DFT results

compound & symmetry & system & theory & remark & elastic-constant Debye temperature T$_D$ [K] & experimental value \\
\hline
ScYAl$_2$O$_6$ (scandium yttrium aluminum oxide) & P$\bar{3}$m1 & - & PBE & - & 692.1 & - \\
rock-salt AlP & Fm$\bar{3}$m & - & PET-OMAD-S (machine-learned potential) & - & 522.8 & AlP (F-43m): Debye temperature 687 K (300 K) \\
TiHfCN & P4/mmm & - & PBE & - & 673.6 & - \\
Ba$_3$S$_2$Se & P$\bar{6}$m2 & - & SCAN & - & 227.1 & - \\
HfPtS2Se2 & Imm2 & - & PBE & - & 190.9 & - \\
Re-Fe-Ni compound ReFeNi$_2$ & Pmmm & - & MACE-MPA-0 (machine-learned potential) & not the ground state & 424.8 & - \\
PbSi$_7$C$_8$ & P3m1 & - & GFN1-xTB (tight binding) & - & 763.0 & - \\
BaAlSn & P-6m2 & on the lattice of BaAlGe & PBEsol & - & 289.7 & - \\
CaMg$_2$As$_2$ (calcium magnesium arsenide) & P$\bar{3}$m1 & - & PBE & - & 375.4 & - \\
Ta-Ir-Co compound TaIrCo$_2$ & P4/mmm & - & PBEsol & - & 456.9 & - \\
zinc-blende MgS & - & - & MACE-MPA-0 (machine-learned potential) & - & 364.9 & - \\
TaSi$_3$Ge$_4$ & Amm2 & - & GFN1-xTB (tight binding) & - & 228.0 & - \\
RuRhAl2 & P4/mmm & - & PBEsol & - & 544.6 & - \\
SnGeSTe & R3m & - & rev-vdW-DF2 & - & 233.5 & - \\
PbSi4C5 & R3m & - & GFN1-xTB (tight binding) & - & 672.9 & - \\
CuPt-ordered Ga2PAs & R3m & - & PBEsol & - & 377.7 & - \\
Li2Ag & P6/mmm & - & PBE & - & 235.9 & - \\
ordered ScGa$_{0.5}$Al$_{0.5}$O$_3$ & Cm & - & LDA & - & 595.4 & - \\
perovskite RbMnF3 & Pm-3m & - & r2SCAN & - & 381.2 & Debye temperature 376.6 K (perovskite (cubic), 295 K, from elastic constants, from room-temperature elastic constants, Hill average) \\
WAlN2 & P3m1 & - & PBE & - & 510.0 & - \\
orthorhombic Ba2SiO4 & Pnma & - & PBEsol & - & 327.6 & - \\
HfSi$_2$ (hafnium silicide) & Immm & - & MACE-MPA-0 (machine-learned potential) & doubtful: it relaxed to a cell whose proportions differ from the given one's by over 8% & 321.1 & - \\
NiCo2S4 & C2/m & - & revPBE & - & 407.3 & - \\
Ga3PAs2 & I-4m2 & - & r2SCAN+rVV10 & - & 377.0 & - \\